First-principles data

Q: What does r²SCAN+rVV10 give for a single Zn adatom on α-quartz SiO2(0001) with 9.7 geminal silanols per nm² (remark: the adatom is only metastable, as it can react with the surface)?
A: The minimum adatom–H distance in the ground-state adsorption geometry is 3.32 Å, the height h at the preferred adsorption site, above the top atom of the clean surface is 2.25 Å, the net Bader charge at the lowest-energy adsorption site is 0.04 e and the adatom spin moment magnitude (Hirshfeld) at the preferred adsorption site is 0.00 μ_B.

Q: What does r²SCAN ΔSCF on r²SCAN+rVV10 geometries give for an N atom (bonded to 2 H and N) of intact adsorbed N2H4 on bare In0.5Ga0.5As(110) surface (coverage 0.69 per nm²) (remark: its lab check passed, but had no case like this; the alloy is an ordered stand-in)?
A: The N 1s binding energy (referenced to the vacuum level of the adsorbate-free surface, calibrated to one measured line) is 404.71 eV.

Task: estimate the PBEsol on HSE06 geometries result for a Co atom occupying a Si lattice site in zinc-blende Si0.5Ge0.5 in F-43m, no. 216 (an ordered alloy, charge 0, spin 1/2, about C3v symmetry, nucleus: Si with 4 Ge at 2.39 to 2.40 Å, 3.92 Å from the atom with the most spin, mean of 3 alike) (remark: another electronic state than HSE06's; may be spin-contaminated).
Answer: spin density integrated over the atom's Voronoi cell 0.013 electrons

Q: What does harmonic transition-state theory on r²SCAN+rVV10//rev-vdW-DF2 give for the BH3 + Br → BH2 + HBr reaction with all species adsorbed on W(110) (remark: the same calculation in rev-vdW-DF2 missed its lab check on barriers; a lower path, on which other bonds change too, may exist)?
A: The common logarithm of the rate constant of the forward reaction in s⁻¹ per site, at 200 °C and unit coverages is -16.9, the common logarithm of the rate constant of the forward reaction in s⁻¹ per site, at 300 °C and unit coverages is -11.5, the common logarithm of the rate constant of the forward reaction in s⁻¹ per site, at 400 °C and unit coverages is -7.6 and the log10 of the backward rate constant in site⁻¹ s⁻¹ at 300 °C and unit coverages is 7.2.

Q: What does harmonic transition-state theory on RPBE//rev-vdW-DF2 give for the reaction NiCp(NO)* → Ni(NO)* + (Cp)* on Si-terminated NiSi2(111) precovered with 5.2 I per nm² (1.15 nm² cell) (remark: an adsorbed state may be short-lived; may be too fast, as any rise to the separated fragments isn't counted; the reactant is unbound in this method, so this means little)?
A: The log10 k_f(200 °C) in s⁻¹ is 5.7, the log10 k_f(300 °C) in s⁻¹ is 7.0 and the log10 k_f(400 °C) in s⁻¹ is 7.9.

Q: What does r2SCAN meta-GGA give for phosphorus on the nitrogen sublattice at a threading screw dislocation with b = [0001] in hexagonal aluminum nitride (AlN) in P63mc, no. 186 (Burgers vector [0001], line along [0001], lowest core structure found, one defect per 10.0 Å of line) (remark: not checked against measurements)?
A: The ε(+2/0) − E_VBM,bulk at the core is 2.00 eV and the ε(+1/0) − E_VBM in the bulk is 0.46 eV.

Q: What does HISS + one-dimensional multiphonon theory with HSE06 coupling give for a Pd atom occupying a Ti lattice site in tetragonal strontium titanate (net spin 0 μB at charge 0 and 1 μB at charge -1) (remark: depends on the cell's size; may include a distortion of the host itself; from an extrapolated curve; such values missed their lab check badly, and real capture can be far faster)?
A: The direct non-radiative multiphonon capture cross-section for electrons at 300 K, defect initially in charge state 0 is 4.1e-16 cm².

Task: estimate the B3LYP-D4/C-PCM result for the intermediate in the aqueous cleavage of the Si-Br bond of Si(SiH3)3-Br (a cluster model of silicon after a halogen's etch) by F⁻ (1 further explicit water, etchant at 1 mol/L, associative path; at this point: adduct).
Answer: Si-Br bond distance (bond to the leaving group) 2.943 Å, silicon–fluorine distance in the new bond 1.716 Å and angle between the newly formed bond and the leaving-group bond 180 °

Task: estimate the HSE06-D3(BJ)//r²SCAN+rVV10 result for the reaction Al(OiPr)2* + F* → Al vacancy + AlF(OiPr)2(g) at a top Al atom (originally bonded to 3 O and 3 F) on fluorinated α-Al2O3(0001), with 15.3 F per nm² (1.37 nm² cell) (remark: not checked against measurements; a state may be metastable).
Answer: E_des of the etch product 4.48 eV

Task: estimate the RPBE//rev-vdW-DF2 result for the reaction AlH(CH3)2* → AlH(CH3)* + CH3* on Al-terminated RuAl(100) precovered with 6.5 CH3 per nm² (1.07 nm² cell) (remark: the layer rearranges into a higher form than its reference, and a lower one may exist).
Answer: E_TS − E(separately adsorbed products) 0.63 eV, transition-state energy referenced to the vapor-phase reactant 1.36 eV and coverage-induced shift of the transition-state energy from its clean-surface value, both relative to the gas phase 1.95 eV

Q: What does transition-state theory on RPBE with r²SCAN+rVV10's prefactor give for a single Hf adatom at a close-packed step of Mo(110) (remark: the same calculation in r2SCAN+rVV10 missed its lab check on barriers; the prefactor is assumed, and may be tenfold off)?
A: The Γ_ex per path for step descent at 25 °C is 0.00053 s⁻¹, the Γ_ex per path for step descent at 100 °C is 0.65 s⁻¹, the Γ_ex per path for step descent at 250 °C is 2200 s⁻¹ and the Γ_ex per path for step descent at 400 °C is 190000 s⁻¹.

Q: What does LAK on r²SCAN geometries give for an O atom (bonded to 2 In and 1 Zn at 1.82 to 2.07 Å) in amorphous In-Ga-Zn oxide (In:Ga:Zn = 3:1:1) (defect-free, quenched sample 6) (remark: such values missed their lab check; a learned potential made the glass)?
A: The C_Q (e²qQ/h) of ¹⁷O is 3.70 MHz.

Task: estimate the r²SCAN+rVV10 on rescaled rev-vdW-DF2 geometries result for Pd substituting for one Zr atom at a depth of 4.6 Å in Si-terminated ZrSi2(021) (axes c < a < b) (remark: the same calculation in rev-vdW-DF2 missed its lab check on pure metals).
Answer: formation energy of substitutional Pd on the Zr site (referenced to the elemental solids) 3.14 eV

Task: estimate the RPBE on r²SCAN geometries result for K diffusion by exchange with a vacancy in trigonal ditantalum nitride (Ta2N) in P-31m, no. 162 (on Ta's site, paired with a vacancy of Ta, rich limits set by the pure elements or spontaneous vacancies, ignoring other compounds) (remark: the same calculation in r2SCAN missed its lab check; diffusion in real samples may be far faster).
Answer: E_a for diffusion, equilibrium c_v, Ta-rich 5.60 eV and E_a for diffusion, equilibrium c_v, N-rich 4.42 eV

Task: estimate the TASK on r²SCAN geometries result for the 3C polytype of SiC (F-43m) with beryllium substituting for 3.12% of the carbon at a dopant density of 1.5×10²¹ cm⁻³ (periodic array of neutral dopants, at the undoped r2SCAN lattice, site symmetry -42m, no spin-orbit coupling) (remark: not checked against measurements; another form is close in energy, and other methods may prefer it).
Answer: ΔE on doping of the lowest split CBM level (minority spin) 0.080 eV, spectral weight (SW) of the lowest-energy minority-spin level arising from CBM splitting 33 %, ΔE on doping, 2nd-lowest split CBM level (minority spin) 0.158 eV and spectral weight of the second-lowest CBM-derived level (minority spin) 63 %

Q: What does RPBE ΔSCF on r²SCAN+rVV10 geometries give for a surface Ir atom (bonded to 9 Ir, and to O of the adsorbate; 1.2 Å below the adsorbate-free surface's top heavy atom) beside intact adsorbed MoOCl4 on Ir(111)-(2×2)-O (θ = 1/4, fcc sites) (coverage 0.98 per nm²) (remark: its lab check passed, but had no case like this; at best metastable, as a reacted form is lower)?
A: The BE(Ir 4f7/2) relative to the Fermi edge with single-line experimental calibration is 60.45 eV and the XPS chemical shift of Ir 4f7/2 from the substrate component is -0.36 eV.

Task: estimate the LAK on r²SCAN geometries result for a Ga atom (bonded to 4 O; 2.77 Å from the defect) at interstitial H (charge -1; as a hydroxyl; nearest metals Ga at 2.4 Å, Ga at 2.5 Å, In at 2.6 Å, Ga at 2.8 Å and In at 3.2 Å) in amorphous In-Ga-Zn-O (In:Ga:Zn = 2:3:1) (remark: such values missed their lab check; a learned potential made the glass; the structure isn't a minimum in HSE06; metals trap two of the electrons, and in HSE06 such forms are almost never as stable as charge +1).
Answer: ⁷¹Ga QCC (C_Q) 18.9 MHz

Q: What does transition-state theory on rev-vdW-DF2//r²SCAN+rVV10 give for the reaction O-H* + SiBr4 → O-SiBr3* + HBr (first ligand exchange) on hydroxylated monoclinic HfO2(-111), with 2.3 terminal OH and 2.3 bridging OH per nm² (1.31 nm² cell) (remark: r2SCAN+rVV10 missed its lab check on barriers; a higher saddle may lie on the way; a lower path may exist)?
A: The log10 of the reaction rate per free site (s⁻¹) from the gas phase at 1 Torr and 300 °C is 1.1, the log10 of the reaction rate per free site (s⁻¹) from the gas phase at 1 Torr and 400 °C is 1.0, the log10(k/s⁻¹) from the adsorbed state at 100 °C is -2.6, the log10(k/s⁻¹) from the adsorbed state at 200 °C is 0.8, the log10(k/s⁻¹) from the adsorbed state at 300 °C is 3.0 and the log10(k/s⁻¹) from the adsorbed state at 400 °C is 4.5.

Q: What does HSE06 hybrid DFT give for Ga on Si's site next to Te on Si's site in diamond cubic Si in Fd-3m (charge 0, spin 1/2, about C3v symmetry, nucleus: Si with 3 Si at 2.33 to 2.34 Å and 1 Te at 2.62 Å, with the most spin, mean of 3 alike) (remark: the cell is far too small for this state; sensitive to the k-mesh)?
A: The spin density integrated over the atom's Voronoi cell is 0.077 electrons, the integrated s spin density inside the atomic PAW sphere is 0.002 electrons, the spin-up minus spin-down p occupation in the atom's PAW sphere is 0.024 electrons and the N_d↑ − N_d↓ in the atom's PAW sphere is 0.001 electrons.

Q: What does HSE06 on r²SCAN geometries give for an In atom (bonded to 6 O; to 5 O without the defect; 3.98 Å from the defect) at interstitial H (charge -1; as H on metal; nearest metals In at 1.9 Å, In at 2.3 Å, Ga at 3.0 Å, Ga at 3.1 Å and In at 3.2 Å) in amorphous ternary oxide containing indium and gallium in a mole ratio of 2 to 1 (remark: such values missed their lab check, which had only other elements; a learned potential made the glass; usually not the lowest form at this charge; the sign means little, as η is near 1)?
A: The ¹¹⁵In quadrupolar coupling constant C_Q is 126 MHz.

Task: estimate the PBEsol ΔSCF on r²SCAN+rVV10 geometries result for a surface Zr atom (bonded to 6 O, and to N of the adsorbate; 1.5 Å below the adsorbate-free surface's top heavy atom) beside the adsorbed product of the step O-Zr(NMe2)3* → O-Zr(NMe2)(NMeCH2)* + HNMe2 (earlier: Zr(NMe2)4 binds at O-H and loses NMe2 as HNMe2) on hydroxylated (-111) surface of monoclinic ZrO2 with 4.5 bridging OH groups per nm² (coverage 0.75 per nm²) (remark: its lab check passed, but had no case like this; the product may have lower forms; less sure for a transition metal in a compound).
Answer: XPS chemical shift of Zr 3d5/2 from the substrate component -0.07 eV

Q: What does TASK on r²SCAN geometries give for α-Ga2O3 (R-3c) with Sn on 6.25% of the Ga sites (2.6×10²¹ cm⁻³) (periodic array of neutral dopants, at the undoped r2SCAN lattice, no spin-orbit coupling) (remark: not checked against measurements)?
A: The Fermi level relative to the conduction band minimum of the undoped host at the same electron concentration with a jellium background is 1.740 eV.

Task: estimate the r²SCAN+rVV10 result for rock salt Zn0.67Mg0.33O with S on 4.17% of the anion sites (stress-free, one quasi-random Zn32Mg16O46S2 cell).
Answer: ECN of Zn 5.8, average first-shell bond length of Zn 2.139 Å, ECN of Mg 6.0, average first-shell bond length of Mg 2.111 Å, ECN of O 5.9 and average first-shell bond length of O 2.124 Å

Q: What does transition-state theory on r²SCAN+rVV10 with PBEsol's prefactor give for one Co adatom at the triangular-microfaceted B step of the Ti(0001) surface (remark: this method missed its lab check on barriers; the program warned about an electronic state; only a scale, as the barrier is under 3 kT)?
A: The terrace hopping rate per path at 400 °C is 2.2e+11 s⁻¹.

Q: What does r2SCAN meta-GGA give for an In atom (bonded to 6 O; 3.96 Å from the defect) at an O vacancy holding one H (charge -1; as H on metal; the missing O was bonded to 1 In and 2 Zn; nearest metals Zn at 1.6 Å, Zn at 1.8 Å, In at 1.8 Å, In at 2.8 Å and Zn at 2.8 Å) in amorphous In-Ga-Zn-O (In:Ga:Zn = 1:1:4) (remark: such values missed their lab check, which had only other elements; a learned potential made the glass; metals trap two of the electrons, and in HSE06 such forms are almost never as stable as charge +1)?
A: The ¹¹⁵In quadrupolar coupling constant C_Q is 169 MHz and the η_Q is 0.55.

Task: estimate the r²SCAN-D4//ωB97X-D3(BJ) result for the protolytic cleavage of a ligand from TaF5 by CH3C(O)OH yielding Ta(CH3C(O)O)F4 and HF in the gas phase (remark: the same calculation in ωB97M-V missed its lab check on activation energies; the saddle lies below the separated products).
Answer: activation enthalpy at 298 K relative to the separated reactants on the singlet surface -25.2 kJ mol⁻¹

Task: estimate the HSE06 on r²SCAN+rVV10 geometries result for Pbcn HfO2 with 3.12% of the O sites vacant (uncompensated) (clamped to the polar phase's (111) plane at +2% biaxial strain, in its own lowest orientation, Hf32O62 cell) (remark: not checked against measurements).
Answer: offset of the highest occupied level from that of the polar Pca2_1 film, aligned at the anions -0.01 eV and conduction-band-minimum shift from the polar Pca21 film's value, anion-aligned -0.07 eV

Task: estimate the r2SCAN meta-GGA result for an O atom (bonded to 1 In, 1 Ga and 1 Zn; 2.98 Å from the defect) at interstitial H (charge -1; as H on metal; nearest metals Zn at 1.7 Å, In at 2.0 Å, In at 2.8 Å, Zn at 3.1 Å and Ga at 3.4 Å) in amorphous In-Ga-Zn-O (In:Ga:Zn = 1:1:2) (remark: not checked against measurements; a learned potential made the glass; usually not the lowest form at this charge; without the cell's charged background, about 0.2 eV higher per unit of positive charge; with the core hole its sign may differ).
Answer: initial-state ΔBE(O 1s) vs. the O mean in the defect-free film -0.33 eV and initial-state O 1s core-level shift (CLS) from the same atom's binding energy in the pristine structure -0.08 eV

Task: estimate the optB86b-vdW on r²SCAN geometries result for Sn diffusion by exchange with a vacancy in orthorhombic titanium disilicide (TiSi2) in Cmcm, no. 63 (on Si's site, paired with a vacancy of Si, axes a < c < b) (remark: the same calculation in r2SCAN missed its lab check).
Answer: extrinsic diffusion activation energy (fixed vacancy concentration) 0.40 eV

Q: What does LAK on r²SCAN geometries give for an O atom (bonded to 3 Ga; 2.84 Å from the defect) at an O vacancy (charge +2; the missing O was bonded to 3 Ga and 1 Zn; nearest metals Zn at 2.3 Å, Ga at 2.4 Å, Ga at 2.5 Å, Ga at 2.6 Å and Ga at 3.2 Å) in amorphous ternary oxide containing gallium and zinc in a mole ratio of 5 to 1 (remark: such values missed their lab check; a learned potential made the glass; includes a lasting rearrangement of the glass)?
A: The C_Q (e²qQ/h) of ¹⁷O is 5.05 MHz.

Task: estimate the harmonic transition-state theory on r²SCAN+rVV10//rev-vdW-DF2 result for the reaction CCHCHCHCC* + O* → CCCHCHCC* + OH* on Rh(100) (remark: the same calculation in rev-vdW-DF2 missed its lab check on barriers).
Answer: common logarithm of the rate constant of the forward reaction in s⁻¹ per site, at 200 °C and unit coverages -2.9, common logarithm of the rate constant of the forward reaction in s⁻¹ per site, at 300 °C and unit coverages -0.2, common logarithm of the rate constant of the forward reaction in s⁻¹ per site, at 400 °C and unit coverages 1.7 and log10 of the backward rate constant in site⁻¹ s⁻¹ at 300 °C and unit coverages -2.5

Task: estimate the DD-r²SCAN result for a missing C atom neighboring a Ga atom occupying a Si lattice site in 4H-silicon carbide in P63mc, no. 186 (in its lowest form at each charge) (remark: not checked against measurements).
Answer: Ω_rel at q = 0 2.0 Å^3, dE_f/dε for biaxial strain in the (001) plane, tension positive, q = 0 57 meV/%, minimum ∂E_form/∂ε over orientations, uniaxial tension along [100] with lateral relaxation, charge state 0 13 meV/% and maximum ∂E_form/∂ε over orientations, uniaxial tension along [100] with lateral relaxation, charge state 0 41 meV/%